- BaSr3F4I4, sheet: PBE+D3(BJ) (remark: doubtful) EA 2.32 eV